At the PET-OMat-S (machine-learned potential) level, Pd3Al7 (Im-3m) shows a bulk modulus K of 109 GPa. According to r2SCAN+D3(BJ), ordered In0.25Ga0.75Te (P3m1) (remark: doubtful: it includes the strain energy of another functional's geometry) has an E_form of -0.41 eV per atom. At the PBE level, NbMoCN (R3m) (under biaxial strain of -2% in the (0001) plane) shows an εzz (z normal to the (0001) plane) of 1.905 %. According to LDA, an ultrathin sheet of GeSb2Se2Te2 (remark: doubtful) has an electron affinity (EA) of 4.70 eV. When Pt (Fm-3m) is measured, the bulk modulus is 277 GPa (isothermal). According to rVV10, Pt (platinum) has a bulk modulus K of 226 GPa. At the SevenNet-0 (machine-learned potential) level, ordered Ta0.5Nb0.5P (Pmm2) (strained +5.4% in shear between [001] and [010]) shows an E_strain of 14.38 meV atom⁻¹ and a shear stress τ of 5.295 GPa. According to PW91, ordered Mg0.2Hg0.8S (I-4m2) (remark: doubtful: it includes the strain energy of another functional's geometry) has an E_form of -0.38 eV per atom. According to r2SCAN+rVV10, TiSSe (P3m1) has an average volume per atom of 20.7 Å3/atom.